Computed values

With GGA-PBEsol, we obtain for a 2D sheet of HfTaS2Se2 a calculated band gap of 0.0 eV.

Calculations on elemental selenium (Se) in Pm-3m with vdW-DF2 yield a calculated band gap of 0.0 eV. In experiments on Se (P3121), the band gap is 1.8 eV (0 K).

Calculations on the Mg-Pd-Au-Zn compound Mg3PdAu5Zn3 in Imm2 with HSE yield a calculated band gap of 0.0 eV.

Calculations on iron(II) diphosphate (Fe2P2O7) in P21/c with r2SCAN0 yield a calculated band gap of 5.3 eV.

With M06-HF, we obtain for MgHg2Zn2Te5 (magnesium mercury zinc telluride) in C2221 a calculated band gap of 5.8 eV.

With WC, we obtain for the Ag-Cu-Al compound AgCuAl in Imma (lattice fixed to that of PtCuAl) a calculated band gap of 0.0 eV.

Calculations on Pb3MgS4 (lead magnesium sulfide) in Cmmm with PBE0 yield a calculated band gap of 1.4 eV.

Calculations on CuSn3O4 (copper tin oxide) in I4mm with HSE06+D3(BJ) (remark: not the ground state; doubtful) yield a calculated band gap of 1.2 eV.

Calculations on KHSO3 in P-1 with LDA yield a calculated band gap of 4.6 eV.

Calculations on SnSiO4 in Cmmm with GW (G0W0@PBEsol) yield a calculated band gap of 4.2 eV.

With HSE, we obtain for Hf4PbSe8Te2 in P3m1 a calculated band gap of 0.0 eV.

With RS-DDH+SOC, we obtain for Li4Pb2S5O in Cm a calculated band gap of 1.5 eV.

With M05-2X, we obtain for MoF6 in Pnma (+1.5% uniaxial strain along [001]) a calculated band gap of 9.6 eV.

Calculations on C4H6N4O3S2 in P-1 ((100)-plane biaxial strain: -0.5%) with HSE06+D3(BJ) yield a calculated band gap of 4.4 eV.

Calculations on Zr3TiSb4 (zirconium titanium antimonide) in P-6m2 (P-6m2 ordered phase, 0% dissimilar pairs) with r2SCAN+SOC yield a calculated band gap of 0.0 eV.

With r²SCAN, we obtain for Ba2Ca2SbBiS in I4mm a calculated band gap of 0.9 eV.

With GGA-PBEsol, we obtain for CoMo2Si2 (cobalt molybdenum silicide) in C2/m a calculated band gap of 0.0 eV.

Calculations on Hf3Zr3PtSb2 (hafnium zirconium platinum antimonide) in P-62m with HSE yield a calculated band gap of 0.0 eV.

With vdW-DF3-opt2, we obtain for the Pt-Pd-Cu compound Pt3Pd2Cu in P-3m1 (under 9 GPa pressure) a calculated band gap of 0.0 eV.

Calculations on Li2CaMgI6 in R3 with HSE yield a calculated band gap of 4.5 eV.

With HISS, we obtain for GeV2C2Sn in I-4m2 a calculated band gap of 0.0 eV.

Calculations on Pb2ZnSSe2 in Cmc21 with HSE yield a calculated band gap of 1.8 eV.

Calculations on Ga3AlP2As2 in Fmm2 with DD-r2SCANH yield a calculated band gap of 2.0 eV.

Calculations on the Au-Li compound Au5Li4 in I4/mmm with LDA (VWN) yield a calculated band gap of 0.0 eV.

With HSE, we obtain for AlSiSb in P3m1 ((11-20)-plane biaxial strain: -3%) a calculated band gap of 0.4 eV.

Calculations on In3AlGaP2As3 in Pm (-2.4% [001] uniaxial strain, lateral dimensions fixed) with r²SCAN yield a calculated band gap of 0.8 eV.

Calculations on Freon 13 (CClF3) in Cmc21 (under 1 GPa pressure) with LDA yield a calculated band gap of 6.7 eV.

With LDA, we obtain for Ti5S4Se6 in C2/m a calculated band gap of 0.0 eV.

Calculations on Hf2TiSi2 in C2/m with LDA yield a calculated band gap of 0.0 eV.

Calculations on Be3Zn3S4Te2 in P3m1 ((0001)-plane biaxial strain: -0.75%) with HSE yield a calculated band gap of 2.3 eV.

With HSE, we obtain for K2ZnSnSe4 (potassium zinc tin selenide) in I-42m a calculated band gap of 2.8 eV.

Calculations on hexagonal zinc metatitanate ((0001)-plane biaxial strain: +2%) with HSE yield a calculated band gap of 4.8 eV. Experimentally, unstrained ZnTiO3 (R-3) has a band gap of 3.1 eV.